First-principles data

Calculations on a two-dimensional structure of Zr6S3Se8Cl (two dopants in close proximity) with PBEsol yield a lattice parameter a of 12.74 Å, a b lattice parameter of 22.12 Å, a thickness d from the bottommost to the topmost atom of 3.357 Å and a shortest Cl···Cl pair distance d_min of 3.578 Å. With HSE06, we obtain for an Au_Ag center in intermetallic SrAg2Al3 (P6/mmm) (1/12 substitution) a substitutional energy of -0.83 eV. Calculations on a neutral O vacancy (site 2 of 3) in BaV2O6 (C2/m) (27-atom cell, from the pure elements) with HSE06 (remark: doubtful: it includes the strain energy of another functional's geometry) yield a formation enthalpy of 3.76 eV. With PBEsol0, we obtain for a neutral V_Br center (site 1 of 2) in scandium nickel bromide (Sc7NiBr12) (R-3) (40-atom simulation cell) (remark: doubtful) a theoretical maximum gap around the Fermi energy of 1.410 eV and a theoretical energy separation between the highest filled and lowest empty states of 1.410 eV.